Computed values

| crystal | space group | case | theory | remark | energy of substitution [eV] |
|---|---|---|---|---|---|
| Zr2Al2Si2C5 | R-3m | B substituting for C (4-fold site), 1 in 15 | r²SCAN+D3(BJ) | - | 1.78 |
| B2 ruthenium monosilicide | - | Pt<sub>Si</sub>, 1 in 16 | rMS-RPBEl | doubtful: it includes the strain energy of another functional's geometry | 2.46 |
| Ca<sub>3</sub>BSbO<sub>3</sub> | P6<sub>3</sub>/mmc | Al<sub>B</sub>, 1 in 6 | HSE | - | 1.10 |
| SrRuRhP<sub>2</sub> | I-4m2 | K<sub>Sr</sub>, 1 in 5 | LDA | doubtful: it includes the strain energy of another functional's geometry | 1.46 |
| Zr<sub>6</sub>NO | R-3 | As<sub>N</sub>, 1 in 4 | SevenNet-0 (machine-learned potential) | - | 2.67 |
| LiTiP2O7 | P21 | Ge substituting for P (site 2 of 2), 1 in 8 | r²SCAN | - | 1.69 |
| BaPt<sub>2</sub>P | I4<sub>1</sub>/amd | S<sub>P</sub>, 1 in 8 | r²SCAN | - | -0.18 |
| Hf<sub>4</sub>C<sub>3</sub>O | Cmmm | N<sub>C</sub> (site 1 of 2), 1 in 12 | r²SCAN+D3(BJ)+SOC | doubtful: it includes the strain energy of another functional's geometry | -1.42 |
| Ag<sub>7</sub>Al<sub>3</sub> | P-1 | Pb<sub>Al</sub> (next to 12 Ag), 1 in 9 | r²SCAN | - | 0.77 |
| Hf<sub>3</sub>Si<sub>3</sub>N<sub>8</sub> | C2 | In<sub>Si</sub> (site 2 of 2), 1 in 6 | r²SCAN | - | 2.05 |
| Ba<sub>2</sub>PbB<sub>6</sub>O<sub>12</sub> | R-3 | Rb<sub>Ba</sub>, 1 in 4 | GGA-PBEsol | - | 4.09 |
| Sc<sub>2</sub>MnS<sub>4</sub> | C2/m | Au<sub>Mn</sub>, 1 in 4 | PET-OMat-S (machine-learned potential) | - | 1.78 |
| Mg<sub>2</sub>C (magnesium methanide) | Fm-3m | Sn<sub>Mg</sub>, 1 in 32 | HSE | doubtful: it includes the strain energy of another functional's geometry | 3.51 |
| Sc<sub>3</sub>TlB | R-3m | C<sub>B</sub>, 1 in 7 | GGA-PBEsol | - | -1.46 |
| Zr<sub>4</sub>N<sub>3</sub> | P-1 | Mo<sub>Zr</sub> (5-fold site), 1 in 16 | PET-OMAD-S (machine-learned potential) | - | 3.06 |
| Sn3GeSSe7 | Cm | Sb substituting for Se (site 6 of 7), 1 in 21 | MACE-MPA-0+D3(BJ) (machine-learned potential) | - | 1.11 |
| Ti<sub>2</sub>Mo<sub>3</sub>Si<sub>4</sub> | P2<sub>1</sub>/c | Al<sub>Si</sub> (next to 4 Mo, 1 Si and 4 Ti), 1 in 16 | PET-OMat-S (machine-learned potential) | - | 0.67 |
| Pt<sub>4</sub>S<sub>4</sub>Se<sub>3</sub>Te | P3m1 | Cr<sub>Pt</sub> (next to 6 Se), 1 in 12 | r²SCAN+rVV10 | - | -0.71 |
| SrNbIr2Al | I-4m2 | W substituting for Nb, 1 in 5 | SG4 | - | 0.95 |
| Al<sub>4</sub>NP<sub>3</sub> | Amm2 | Ga<sub>Al</sub> (next to 4 P), 1 in 24 | GGA-PBEsol | - | 0.30 |
| SrHOCl | P63mc | Te substituting for Cl, 1 in 8 | r²SCAN | - | 4.05 |
| NiZnAs | F-43m | Al substituting for Zn, 1 in 8 | LDA | doubtful: it includes the strain energy of another functional's geometry | -0.85 |
| Ti<sub>3</sub>Ta<sub>3</sub>Si<sub>4</sub> | C2 | Sb<sub>Si</sub> (site 3 of 3), 1 in 12 | PET-OMAD-S (machine-learned potential) | - | 2.01 |
| Mg3In | P63/mmc | Sn substituting for In, 1 in 12 | rVV10 | doubtful: it includes the strain energy of another functional's geometry | -0.08 |
| PbSnSe<sub>2</sub> | R-3m | Br<sub>Se</sub> (next to 6 Pb), 1 in 16 | GGA-PBEsol | - | 0.01 |
| CaSO4 | I41/a | Sr substituting for Ca, 1 in 8 | GGA-PBEsol | - | -0.12 |
| KSbP<sub>2</sub>O<sub>8</sub> | R-3 | N<sub>O</sub> (4-fold site), 1 in 32 | HSE | doubtful: it includes the strain energy of another functional's geometry | 5.68 |
| CaMo<sub>6</sub>S<sub>8</sub> | R-3 | P<sub>S</sub> (next to 1 Ca and 3 Mo), 1 in 16 | GGA-PBEsol | - | 1.82 |
| Pt<sub>2</sub>NiCu<sub>3</sub> | C2/m | Pd<sub>Pt</sub>, 1 in 12 | SevenNet-l3i5 (machine-learned potential) | - | 0.12 |
| Mg<sub>2</sub>SiTe<sub>4</sub> | I-42m | Bi<sub>Si</sub>, 1 in 8 | PET-OMat-S (machine-learned potential) | - | 0.58 |
| Cs<sub>3</sub>LaI<sub>6</sub> | P4<sub>2</sub>/m | Rb<sub>Cs</sub> (next to 2 Cs and 8 I), 1 in 12 | GGA-PBEsol | - | 0.18 |
| B20 PtAl | P2<sub>1</sub>3 | Ir<sub>Pt</sub>, 1 in 16 | GGA-PBEsol | - | 0.74 |